DFT results

[rev-vdW-DF2] the reaction CCO* → CO* + C* on Ru(10-11) (remark: this method missed its lab check): activation barrier from the adsorbed reactant = 0.49 eV
[optB88-vdW//rev-vdW-DF2] the reaction CHCH2CCCH* → CH2CCCH* + CH* on Rh(211) (remark: the same calculation in rev-vdW-DF2 missed its lab check): activation barrier from the adsorbed reactant = 0.81 eV
[RPBE//rev-vdW-DF2] the reaction HI* → H* + I* on Al-terminated θ-CuAl2(001) precovered with 13.7 O per nm², 1.46 nm² cell (remark: the surface itself rearranges; the layer rearranges into a lower form than its reference; an adsorbed state may be short-lived; the layer has a lower arrangement that the search missed; the barrier may be far too high, as the path may not begin at the reactant's lowest pose; the saddle has no imaginary mode on a rigid slab; counts from the reactant's rearranged layer; the top may be too high, as its layer is in a higher form than the reactant's; may include a further rebuilding of the surface; the saddle is mainly another motion than the bond's breaking; the reactant is unbound in this method, so this means little): activation barrier from the adsorbed reactant = 1.18 eV
[RPBE//rev-vdW-DF2] SiIN(CH₃)₂* → SiN(CH₃)₂* + I* on the Si-terminated tetragonal WSi₂(112) surface: activation barrier from the adsorbed reactant = 0.06 eV
[r²SCAN+rVV10//rev-vdW-DF2] reaction Co(cyclo[C(CHCH3)CHCHCHCH])(EtCp)* → Co(EtCp)* + cyclo[C(CHCH3)CHCHCHCH]* on Co(0001) (remark: the same calculation in rev-vdW-DF2 missed its lab check; its magnetic state may differ from rev-vdW-DF2's): activation barrier from the adsorbed reactant = 0.84 eV
[RPBE//rev-vdW-DF2] reaction Ir(C2H4)2(Cp)* → Ir(C2H4)2* + (Cp)* on Ir(211) (remark: it probably has a faster way to split; DFT didn't follow the whole path): activation barrier from the adsorbed reactant = 0.46 eV, energy of the transition state relative to the gas-phase reactant = -0.44 eV
[r²SCAN+rVV10//rev-vdW-DF2] loss of one H atom from adsorbed Si₃H₈ to the surface, forming SiH₃SiHSiH₃* and H*, on Si-terminated TaSi₂(101̄2) (remark: the same calculation in rev-vdW-DF2 missed its lab check; the barrier may be too low, as DFT didn't follow the whole path; it probably has a faster way to split): activation barrier from the adsorbed reactant = 0.29 eV, energy of the transition state relative to the gas-phase reactant = -0.94 eV
[rev-vdW-DF2] the reaction Ta(CH3)Cl* → Ta(CH3)* + Cl* on Al-terminated Al3Ta(110) (remark: this method missed its lab check): activation barrier from the adsorbed reactant = 0.80 eV
[optB88-vdW//rev-vdW-DF2] elementary step C₂H₆* → C₂H₅* + H* at the Hf/N-terminated (100) surface of HfN (remark: the same calculation in rev-vdW-DF2 missed its lab check; the program warned about an electronic state): activation barrier from the adsorbed reactant = 1.28 eV, energy of the transition state relative to the gas-phase reactant = 0.92 eV
[rev-vdW-DF2] O₂* cracking to 2 atomic O* on an Al₃Sc(111) slab with an Al/Sc mixed termination (remark: this method missed its lab check; it probably has a faster way to split): activation barrier from the adsorbed reactant = 0.00 eV, energy of the transition state relative to the gas-phase reactant = -3.69 eV
[rev-vdW-DF2] BI₃* dissociation to BI₂* + I* at the (111) surface of copper (remark: this method missed its lab check): activation barrier from the adsorbed reactant = 0.01 eV, energy of the transition state relative to the gas-phase reactant = -1.91 eV
[RPBE//rev-vdW-DF2] CH₃CH* ⟶ CH₂CH* + H* at the Si-terminated (011) facet of IrSi (lattice constants b < a < c): activation barrier from the adsorbed reactant = 1.14 eV
[rev-vdW-DF2] SiCl₂F₂* dissociation to SiCl₂F* and F* on C54-phase TiSi₂(131) with mixed Si/Ti termination (indexed with a < b < c) (remark: this method missed its lab check; DFT didn't follow the whole path): activation barrier from the adsorbed reactant = 0.30 eV, energy of the transition state relative to the gas-phase reactant = -0.38 eV
[RPBE//rev-vdW-DF2] the reaction CH3CCHC(CH2)O* → CH3CCHCCH2* + O* on Ni/Si-terminated NiSi(111): activation barrier from the adsorbed reactant = 0.94 eV
[optB88-vdW//rev-vdW-DF2] the reaction P2* → 2 P* on Si-terminated NbSi2(10-12) (remark: the same calculation in rev-vdW-DF2 missed its lab check; the surface itself rearranges): activation barrier from the adsorbed reactant = 0.73 eV
[r²SCAN+rVV10//rev-vdW-DF2] the reaction CNH2* → CNH* + H* on Mo/N-terminated β-Mo2N(001) (remark: the same calculation in rev-vdW-DF2 missed its lab check): activation barrier from the adsorbed reactant = 1.36 eV
[r²SCAN+rVV10//rev-vdW-DF2] surface reaction cyclo[C(CHCH₂)CHCHCHCHCH](ads) → cyclo[C(CHCH)CHCHCHCHCH](ads) + H(ads) on Mo(110) (remark: the same calculation in rev-vdW-DF2 missed its lab check): activation barrier from the adsorbed reactant = 0.67 eV, energy of the transition state relative to the gas-phase reactant = -3.81 eV
[rev-vdW-DF2] decomposition of surface-bound cyclo[CH(SiH₂)CHCHCHCH] to surface cyclopentadienyl and surface SiH₂ on Mo₃Si(110) terminated by Si (remark: this method missed its lab check): activation barrier from the adsorbed reactant = 0.28 eV
[RPBE//rev-vdW-DF2] SiBr₂(ads) → SiBr(ads) + Br(ads) on TiSi(210) (Si termination, b < c < a setting): activation barrier from the adsorbed reactant = 0.15 eV, energy of the transition state relative to the gas-phase reactant = -1.49 eV
[RPBE//rev-vdW-DF2] reaction C2* → 2 C* on Si-terminated PtSi(011) (axes b < a < c) (remark: the surface itself rearranges): activation barrier from the adsorbed reactant = 2.82 eV
[RPBE//rev-vdW-DF2] reaction Me-amd* → CH3NC(CH2)NCH3* + H* on Si-terminated CoSi2(111), Me-amd: N,N'-dimethylacetamidinate: activation barrier from the adsorbed reactant = 1.18 eV
[rev-vdW-DF2] BBr₃* dissociation to BBr₂* + Br* at the (110) surface of tungsten (remark: this method missed its lab check; the saddle is mainly another motion than the bond's breaking): activation barrier from the adsorbed reactant = 0.07 eV, energy of the transition state relative to the gas-phase reactant = -0.73 eV
[RPBE//rev-vdW-DF2] bond scission in CCCCC* to give CCCC* and C* on the RhSi(011) slab terminated by Si atoms (structure type MnP, bulk cell with b < a < c): activation barrier from the adsorbed reactant = 1.79 eV
[optB88-vdW//rev-vdW-DF2] *AlH(CH₃) → *AlH + *CH₃ on the Al-terminated (100) facet of RuAl (remark: the same calculation in rev-vdW-DF2 missed its lab check): activation barrier from the adsorbed reactant = 0.38 eV